Computed values

AgO$_4$Pt$_2$Y in I4/mmm | MACE-MPA-0 (machine-learned potential) | cell volume per atom: 13.5 Å³/atom
o-HfO$_2$ in Pca2$_1$, biaxial ε$_∥$ = +2.4%, (010) plane | LDA | directional harmonic mean hole mass ⟨1/m$_h$*⟩⁻¹: 1.684 m_e